First-principles data

B3LYP-D4/C-PCM with 12 explicit outer waters gives the dication [Ti(C₂H₃O₂)(H₂O)₅]²⁺ in water (pentagonal bipyramidal, doublet, ligand bound by 2 carboxyl O; ligand, in any protonation state: acetate) a mean Ti–O_carboxyl distance of 2.198 Å, a ⟨r(Ti–OH2)⟩ of 2.109 Å, a no. of H-bonds donated to outer H₂O of 10 and a count of accepted hydrogen bonds from outer-sphere water of 4.